DFT results

HSE06 gives tetragonal SnAgY$_{2}$ (P4/mmm, No. 123) a C$_{13}$ of 55.30 GPa, a C$_{33}$ of 91.90 GPa, a C$_{44}$ of 41.53 GPa, a Hill-averaged Poisson ratio of 0.299, a polycrystalline longitudinal sound velocity of 4.042 km s⁻¹ and a S-wave velocity of the polycrystalline material of 2.166 km s⁻¹.
PBEsol predicts that tetragonal TlRb$_{3}$Cl$_{4}$ (I4/mmm, No. 139) has a C$_{13}$ of 6.22 GPa, a C$_{33}$ of 42.03 GPa, a C$_{44}$ of 4.71 GPa, a Hill-averaged Poisson ratio of 0.301, a polycrystalline longitudinal sound velocity of 2.821 km s⁻¹ and a S-wave velocity of the polycrystalline material of 1.506 km s⁻¹.
PBEsol predicts that rhombohedral IrPbF$_{6}$ (R-3, No. 148) has a C$_{13}$ of 12.14 GPa, a C$_{33}$ of 33.26 GPa, a C$_{44}$ of 18.47 GPa, a highest spin moment of any atom of 0.542 Bohr magnetons, a Hill-averaged Poisson ratio of 0.224 and a polycrystalline longitudinal sound velocity of 1.878 km s⁻¹.
PBEsol gives CsRhTe2 (R-3m) a C$_{13}$ of 27.70 GPa, a C$_{33}$ of 57.59 GPa, a C$_{44}$ of 24.35 GPa, a Hill-averaged Poisson ratio of 0.274, a polycrystalline longitudinal sound velocity of 3.391 km s⁻¹ and a S-wave velocity of the polycrystalline material of 1.893 km s⁻¹.
PBEsol gives tetragonal Ni$_{2}$TiCoN (P4/mmm, No. 123) (remark: doubtful) a C$_{13}$ of 183.2 GPa, a C$_{33}$ of 378.7 GPa, a C$_{44}$ of 18.49 GPa, a max. Γ phonon freq. (computed cell) of 647.7 cm-1, a highest spin moment of any atom of 0.778 Bohr magnetons and a Hill-averaged Poisson ratio of 0.421.
PBEsol predicts that tetragonal GaRb$_{4}$Br$_{5}$ (I4, No. 79) has a C$_{13}$ of 4.49 GPa, a C$_{33}$ of 30.75 GPa, a C$_{44}$ of 3.57 GPa, a Hill-averaged Poisson ratio of 0.294, a polycrystalline longitudinal sound velocity of 2.530 km s⁻¹ and a S-wave velocity of the polycrystalline material of 1.366 km s⁻¹.
PBEsol predicts that Sr2MgAg (R3m) has a C$_{13}$ of 12.03 GPa, a C$_{33}$ of 19.71 GPa, a C$_{44}$ of 8.45 GPa, a direction-averaged Drude plasma frequency of 4.081 eV, an ω$_{p}$ (basal plane) of 4.226 eV and an intraband plasma frequency ω$_{p}$ (E ∥ c) of 3.775 eV.
HSE06 gives AlB2P2Sb (P3m1) a C$_{13}$ of 46.43 GPa, a C$_{33}$ of 273.6 GPa, a C$_{44}$ of 72.14 GPa, a Hill-averaged Poisson ratio of 0.204, an empirically predicted hardness H$_{V}$ of 12.43 GPa and a polycrystalline longitudinal sound velocity of 7.572 km s⁻¹.
PBEsol predicts that rhombohedral CuLi$_{3}$Cl$_{4}$ (R3m, No. 160) has a C$_{13}$ of 21.53 GPa, a C$_{33}$ of 48.67 GPa, a C$_{44}$ of 7.02 GPa, a Hill-averaged Poisson ratio of 0.373, a polycrystalline longitudinal sound velocity of 4.293 km s⁻¹ and a S-wave velocity of the polycrystalline material of 1.932 km s⁻¹.
HSE06 predicts that tetragonal AlTl$_{2}$H$_{5}$ (P4/mmm, No. 123) has a C$_{13}$ of 17.65 GPa, a C$_{33}$ of 59.66 GPa, a C$_{44}$ of 10.36 GPa, a Hill-averaged Poisson ratio of 0.287, a polycrystalline longitudinal sound velocity of 2.623 km s⁻¹ and a S-wave velocity of the polycrystalline material of 1.432 km s⁻¹.
PBEsol predicts that Hf2As (I4/mmm) has a C$_{13}$ of 91.44 GPa, a C$_{33}$ of 178.0 GPa, a C$_{44}$ of 58.29 GPa, a direction-averaged Drude plasma frequency of 4.313 eV, an ω$_{p}$ (basal plane) of 3.579 eV and an intraband plasma frequency ω$_{p}$ (E ∥ c) of 5.495 eV.
PBEsol gives tetragonal AgCaSbO$_{4}$ (I-4, No. 82) a C$_{13}$ of 41.93 GPa, a C$_{33}$ of 36.53 GPa, a C$_{44}$ of 5.64 GPa, a Hill-averaged Poisson ratio of 0.454, a polycrystalline longitudinal sound velocity of 3.235 km s⁻¹ and a S-wave velocity of the polycrystalline material of 0.938 km s⁻¹.
PBEsol gives AlNbO4 (I-4m2) (started as I-4m2) a C$_{13}$ of 128.9 GPa, a C$_{33}$ of 220.9 GPa, a C$_{44}$ of 51.45 GPa, a Hill-averaged Poisson ratio of 0.339, a polycrystalline longitudinal sound velocity of 7.818 km s⁻¹ and a S-wave velocity of the polycrystalline material of 3.858 km s⁻¹.
PBEsol predicts that tetragonal CaRbCsCl$_{4}$ (I4mm, No. 107) has a C$_{13}$ of 9.60 GPa, a C$_{33}$ of 38.56 GPa, a C$_{44}$ of 3.07 GPa, a Hill-averaged Poisson ratio of 0.334, a polycrystalline longitudinal sound velocity of 3.237 km s⁻¹ and a S-wave velocity of the polycrystalline material of 1.616 km s⁻¹.
r²SCAN gives tetragonal IrMo (P4/mmm, No. 123) a C$_{13}$ of 227.8 GPa, a C$_{33}$ of 562.8 GPa, a C$_{44}$ of 232.4 GPa, a Hill-averaged Poisson ratio of 0.260, a polycrystalline longitudinal sound velocity of 6.040 km s⁻¹ and a S-wave velocity of the polycrystalline material of 3.439 km s⁻¹.
LDA+U predicts that trigonal MoMgTeO$_{6}$ (P312, No. 149) has a C$_{13}$ of 64.32 GPa, a C$_{33}$ of 151.7 GPa, a C$_{44}$ of 59.64 GPa, a Hill-averaged Poisson ratio of 0.297, a polycrystalline longitudinal sound velocity of 6.241 km s⁻¹ and a S-wave velocity of the polycrystalline material of 3.354 km s⁻¹.